Ni at the Σ27 (115)[1-10] symmetric tilt grain boundary in fcc Cu, 1.0 solute atoms per nm² / RPBE (remark: the same calculation in r2SCAN missed its lab check; may depend on the cell's size; the solute's site lies off the boundary plane) / min. E_seg, E(most stable segregation site) − E(most stable site in bulk Cu) -0.03 eV